CoCp(CO)2 adsorbed on bare β-Si3N4(0001) (intact molecule, surface coverage 0.67 nm^-2) was studied in r2SCAN+rVV10 (remark: the surface is metastable, as it has a lower form), where its length of the shortest adsorbate-to-surface Co-Si bond equals 2.19 Å, its length of the shortest adsorbate-to-surface O-Si bond equals 1.69 Å, its length of the shortest adsorbate-to-surface C-N bond equals 1.34 Å, its largest Δd(C-O) on adsorption equals 0.220 Å, its largest Δd(Co-C) on adsorption equals 0.166 Å and its largest C-C bond length change upon adsorption equals -0.014 Å.